Compound; Space group; Theory; Remark; Formation energy per atom [eV/atom]
HfZrSn2Se8; C2/m, monoclinic; PBEsol; doubtful: it includes the strain energy of another functional's geometry; -0.77